First-principles data

Ca on Ga's site next to Fe on Ga's site in wurtzite GaN (P63mc) (charge -1, spin 5/2, about Cs symmetry) was studied in DD-PBE0 on HSE06 geometries, where its net spin on all the Ca atoms equals 0.01 electrons, its net spin on all the Fe atoms equals 4.03 electrons, its net spin on all the Ga atoms equals 0.12 electrons and its net spin on all the N atoms equals 0.84 electrons.